DFT results

Within DFT-LDA, Cd2PtSSe2 (P-3m1) is found to have an average DOS within approximately ±0.2 eV of the Fermi level of 0.299 states/eV per atom.
Within GGA-PBEsol, Hf3VFe4 (P4/mmm) is found to have a ρ of 12.04 g/cm³, a mean NN distance of 2.605 Å, a lattice parameter a of 3.031 Å, a unit-cell edge length c of 12.16 Å and an avg. NN distance at the V site (8 neighbors) of 2.524 Å.